Simulation summary

Pd<sub>3</sub>GeO<sub>8</sub> (R-3m, no. 166) by hybrid DFT (HSE06) → calculated direct band gap 3.05 eV